Simulation summary

According to GGA-PBEsol, Sc3CoGa3Ge2 [#189] has a D(E) averaged from about 0.2 eV below to about 0.2 eV above EF of 0.304 states/eV per atom, a G_Hill of 76.76 GPa, an E_Hill of 186.2 GPa, an elastic stiffness c11 of 191.9 GPa, an elastic stiffness c12 of 60.23 GPa and an elastic stiffness c13 of 67.00 GPa. According to r²SCAN, Sb4SeTe5 [Imm2] (at 1.5 GPa) has a D(E) averaged from about 0.2 eV below to about 0.2 eV above EF of 0.617 states/eV per atom. According to rMS-RPBEl, CuGa2Te4 [I-42m] (started as Fmm2) has a D(E) averaged from about 0.2 eV below to about 0.2 eV above EF of 0.493 states/eV per atom. At the LDA level, Zr3Au2 [#139] shows a D(E) averaged from about 0.2 eV below to about 0.2 eV above EF of 1.027 states/eV per atom. According to HSE12, Mn2Fe5Zn [#139] (remark: doubtful: it relaxed to a cell whose proportions differ from the given one's by over 8%) has a D(E) averaged from about 0.2 eV below to about 0.2 eV above EF of 0.402 states/eV per atom, a spin polarisation in the vicinity of the Fermi level of -40.50 % and a largest local spin magnetic moment μ_spin of 4.118 Bohr magnetons. Measurements on unstrained CoFe (CuZn type, Pm-3m) find an ordered moment of 3 μB (for Fe, ordered state). At the HSE level, α′-CoFe (+4.5% biaxial strain in the (110) plane) shows a D(E) averaged from about 0.2 eV below to about 0.2 eV above EF of 0.152 states/eV per atom, a spin polarisation in the vicinity of the Fermi level of 54.33 % and a largest local spin magnetic moment μ_spin of 3.336 Bohr magnetons. At the GGA-PBEsol level, LaYFe2CSi2 [#8] (+2.4% uniaxial strain along [010], other dimensions held) shows a D(E) averaged from about 0.2 eV below to about 0.2 eV above EF of 0.486 states/eV per atom, a total energy per atom referenced to zero strain of 7.104 meV per atom and an axial stress under uniaxial loading (tensile positive) of 5.810 GPa. According to GGA-PBEsol, NbMnAl [#194] (on the lattice of NbMnGa) has a D(E) averaged from about 0.2 eV below to about 0.2 eV above EF of 0.726 states/eV per atom, a spin polarisation in the vicinity of the Fermi level of -22.46 %, a largest local spin magnetic moment μ_spin of 2.293 Bohr magnetons, a magnetocrystalline anisotropy energy E_MCA (positive favors an easy axis) of 0.039 meV per atom, a uniaxial magnetocrystalline anisotropy constant Ku (positive for easy axis) of 0.430 MJ/m³ and an orbital magnetic moment of the most magnetic element of 0.039 Bohr magnetons. According to r²SCAN+D3(BJ), BaO4 [#10] (on the lattice of SrO4) (remark: doubtful: a missing or small moment may come from starting with too little spin, or none) has a D(E) averaged from about 0.2 eV below to about 0.2 eV above EF of 1.160 states/eV per atom. At the AM05 level, Au2AgSn4 [R-3m] (at 4.5 GPa) shows a D(E) averaged from about 0.2 eV below to about 0.2 eV above EF of 0.389 states/eV per atom. According to r²SCAN+rVV10, ordered Hf0.5Zr0.5S1.5Te0.5 [#156] has a D(E) averaged from about 0.2 eV below to about 0.2 eV above EF of 0.189 states/eV per atom. At the r²SCAN level, Sc2Ag [#139] shows a D(E) averaged from about 0.2 eV below to about 0.2 eV above EF of 1.708 states/eV per atom and a ⟨vF⟩ of 2.231 10⁵ m/s.